- rhombohedral iridium trioxide (No. 167), reaction: release_O2: the RPA on a reaction (on r²SCAN's orbitals, with some energies from r²SCAN) (remark: from its rivals) energy required to liberate one O2 molecule at the RPA level -0.63 eV per molecule